[r2SCAN meta-GGA] InGaZnO4 with an amorphous structure, In atom (bonded to 6 O; 3.76 Å from the defect) at interstitial H (charge -1; as a hydroxyl; nearest metals Zn at 2.4 Å, Ga at 2.4 Å, Zn at 2.7 Å, In at 3.1 Å and In at 3.3 Å) (remark: such values missed their lab check, which had only other elements; a learned potential made the glass; metals trap two of the electrons, and in HSE06 such forms are almost never as stable as charge +1; includes a lasting rearrangement of the glass): quadrupole coupling C_Q of ¹¹⁵In = -261 MHz, field-gradient asymmetry η = 0.78